DFT results

formula  symmetry  system  functional  remark  result
Cu1 Hf5 Mn4  P4/mmm, no. 123  -  WC  -  mean density of states in a window of roughly ±0.2 eV centred on EF 1.067 states/eV per atom; spin polarization near the Fermi level -31.47 %; highest spin magnetic moment among all atomic sites 0.818 μB
Ga1 O4 Os1  P2_1/c, no. 14  biaxial ε∥ = +0.5%, (100) plane  r2SCAN meta-GGA  -  a-axis lattice constant 5.447 Å; length of lattice vector b 4.535 Å; unit-cell parameter c 5.504 Å; theoretical density 8.529 g/cc; average nearest-neighbour interatomic distance 1.941 Å; shortest Os–neighbor distance in the first coordination shell 1.925 Å
Ag2ZnSiSTe3  Cm  -  HSE06 hybrid DFT  doubtful: it includes the strain energy of another functional's geometry  E_form -0.32 eV atom⁻¹
Co4 Cu1 Zr1  F-43m, no. 216  FM configuration  HSE12s  -  computed bandgap energy 0.00 eV